Simulation summary

FeCuSr2O6 (P4/mmm); r2SCAN; total magnetic moment per atom: 0.0 μB per atom
Ir3In5Be4S16 (P-1); r²SCANh; total magnetic moment per atom: 0.0 μB per atom
NbSiSeBr7 (C2); r²SCAN+rVV10; total magnetic moment per atom: 0.0 μB per atom
beryllium silicate (Cmmm); r2SCAN; total magnetic moment per atom: 0.0 μB per atom
Lu2O2IF (P4/nmm); HSEsol; total magnetic moment per atom: 0.0 μB per atom
VSnF8 (Cmmm); r²SCAN+rVV10 (remark: the magnetic order is undecided); total magnetic moment per atom: 0.1 μB per atom
FeCoKF7 (Imma); r²SCAN+U; total magnetic moment per atom: 0.1 μB per atom
Zr2KSe6 (Immm); r²SCAN+rVV10; total magnetic moment per atom: 0.0 μB per atom
PdCoK2F6 (P-1); r²SCAN+U; total magnetic moment per atom: 0.1 μB per atom
Na3TaTe4 (P-43m); r²SCAN+rVV10; total magnetic moment per atom: 0.0 μB per atom
Fe6Sr2O11 (P1); r²SCAN+U; total magnetic moment per atom: 0.0 μB per atom
LuCu5S4 (C2/c); PBE; total magnetic moment per atom: 0.0 μB per atom